Calculated properties

Formula  Symmetry  System  Theory  Remark  Result
rutile tin(IV) oxide  P4_2/mnm  substitutional iron on the tin site (Fe_{Sn}), charge +1, spin 3/2, about D2h symmetry  PBEsol on HSE06 geometries  the ground state is unsure  total net spin on iron atoms 2.38 electrons; total net spin on oxygen atoms 0.59 electrons; total net spin on tin atoms 0.03 electrons
diamond cubic elemental silicon  Fd-3m  iron-zinc pair (Fe_{i}–Zn_{Si}), defect charge 0, total spin 2, approximate point group Cs  PBEsol on HSE06 geometries  -  total net spin on iron atoms 2.44 electrons; total net spin on silicon atoms 1.44 electrons; total net spin on zinc atoms 0.12 electrons